At the r2SCAN+rVV10 level, an isolated slab with 6 metal-atom layers built from bulk ferroelectric Pca21 HfO₂ in the (100) orientation (polar axis c, 1×2 cell, bare, doped with 2 In for Hf and 1 O vacancy per 51 Å² cell, dopants in the outermost cation layer) (remark: this method missed its lab check; the doped film is only metastable; the doped film is only metastable with the dopants in the middle; includes a rearrangement of a face with the dopants in the middle) shows an In dopant segregation energy referenced to the mid-film position, negative for favorable segregation of -0.715 eV per In.
At the LDA on r2SCAN+rVV10 geometries level, a free-standing β-Ga₂O₃ (100) slab (C2/m phase) with 6 cation layers (indexed on a 12.2 × 3.0 × 5.8 Å cell, 2×1 cell, bare, doped with 1 In for Ga per 35 Å² cell, dopants in the outermost cation layer) (remark: the same calculation in r2SCAN+rVV10 missed its lab check) shows an In dopant segregation energy referenced to the mid-film position, negative for favorable segregation of -0.421 eV per In.
At the r2SCAN on r2SCAN+rVV10 geometries level, a free-standing wurtzite (P6_3mc) AlN(101̄0) slab with 6 cation layers (3×2 cell, bare, doped with 1 In for Al per 92 Å² cell, dopants in the second cation layer) (remark: the same calculation in r2SCAN+rVV10 missed its lab check) shows an In dopant segregation energy referenced to the mid-film position, negative for favorable segregation of -0.140 eV per In.
According to LDA on r2SCAN+rVV10 geometries, a free-standing (101) slab of tetragonal (P42/nmc) ZrO₂ with 6 cation layers (indexed on a 3.6 × 3.6 × 5.2 Å cell, bare, doped with 2 In for Zr and 1 O vacancy per 45 Å² cell, dopants in the outermost cation layer) (remark: the same calculation in r2SCAN+rVV10 missed its lab check; the doped film is only metastable with the dopants in the middle; includes a rearrangement of a face with the dopants in the middle) has an In dopant segregation energy referenced to the mid-film position, negative for favorable segregation of -0.607 eV per In.